{"compound": "initially bare TiN(100), then modified (added Cl: 2.8 per nm²)", "system": "recoil ejection of TiCl from the surface, kick along the outward normal to the group TiCl as a whole, which has 5 Ti-N bonds to the surface and whose Ti lies 2.31 Å below the highest atom, 0.71 nm² cell at 0 K, one trajectory after a recoil of 8.573 eV", "method": "r²SCAN molecular dynamics", "magnetic moment enclosed by the atom-centred spheres of the TiCl at a simulation time of 13.32 fs [μ_B]": 0.00, "magnetic moment enclosed by the atom-centred spheres of the TiCl at a simulation time of 24.46 fs [μ_B]": 0.69, "magnetic moment enclosed by the atom-centred spheres of the TiCl at a simulation time of 39.51 fs [μ_B]": 1.31, "magnetic moment enclosed by the atom-centred spheres of the TiCl at a simulation time of 59.11 fs [μ_B]": 1.70, "magnetic moment enclosed by the atom-centred spheres of the TiCl at a simulation time of 84.37 fs [μ_B]": 1.91, "magnetic moment enclosed by the atom-centred spheres of the TiCl at a simulation time of 118.05 fs [μ_B]": 1.93}